HSE06 gives CaBi₂HfO₆ (R3, rhombohedral) (at 8 GPa) a strong optical absorption onset E_onset at 10 μm⁻¹ of 4.421 eV, an optical reflectance for 589 nm light of 14.50 %, an index of refraction n for 589 nm light of 2.230, an imaginary part of the refractive index at 589 nm of 0.000, an index of refraction n for 193 nm light of 2.824 and an imaginary part of the refractive index at 193 nm of 0.853.

vdW-DF-cx predicts that Pb₂CdSSe₂ (I4mm, tetragonal) has a DOS within ~0.2 eV of EF of 0.061 states/eV per atom.

MACE-MPA-0 (machine-learned potential) gives BaAs (P63/mmc) a mean atomic volume of 36 Å³/atom.

PBEsol predicts that Mn5Co6Ge (Immm) (-1% uniaxial strain along [001]) has a net spin moment of 1.7 μ_B/atom.